| compound | case | functional | remark | result |
|---|---|---|---|---|
| hydroxylated monoclinic HfO<sub>2</sub>(-111) with 2.3 terminal and 2.3 bridging OH/nm² | reaction O-H* + O-Zr(NMe2)3* → (O)2Zr(NMe2)2* + HNMe2 (later ligand exchange; following O-H* + Zr(NMe2)4 → O-Zr(NMe2)3* + HNMe2; the grafted Zr is bonded to two O of the surface), in-plane supercell area 1.31 nm² | r2SCAN+rVV10 | - | TS distance between the H and N atoms that become bonded 1.44 Å; transition-state interatomic distance of the O–H bond broken in the reaction 1.15 Å; transition-state interatomic distance of the Zr–N bond broken in the reaction 2.32 Å; lower bound on the TS imaginary frequency 603 1/cm |
| hydroxylated α-Al<sub>2</sub>O<sub>3</sub> (0001) with a bridging OH density of 15.3 nm⁻² | reaction O-H* + TiCp(NMe2)3 → O-Ti(C5H5)(NMe2)2* + HNMe2 (first ligand exchange), A<sub>cell</sub> = 1.37 nm² | r2SCAN+rVV10 | - | saddle-point distance R(H···N) of the bond formed in the reaction 1.28 Å; saddle-point distance R(Ti···O) of the bond formed in the reaction 2.18 Å; saddle-point distance R(O···H) of the bond broken in the reaction 1.21 Å; saddle-point distance R(Ti···N) of the bond broken in the reaction 2.14 Å; TS imaginary frequency (lower bound) 653 1/cm |
| 4H-polytype SiC(0001) with an OH on every top-layer Si | reaction O-H* + SiH3(NiPr2) → O-SiH3* + HNiPr2 (first ligand exchange), in-plane supercell area 0.98 nm² | r2SCAN+rVV10 | on the hexagonally stacked one of this polytype's two terraces | TS distance between the H and N atoms that become bonded 1.21 Å; TS distance between the Si and O atoms that become bonded 2.99 Å; transition-state interatomic distance of the O–H bond broken in the reaction 1.35 Å; transition-state interatomic distance of the Si–N bond broken in the reaction 1.82 Å; lower bound on the TS imaginary frequency 568 1/cm |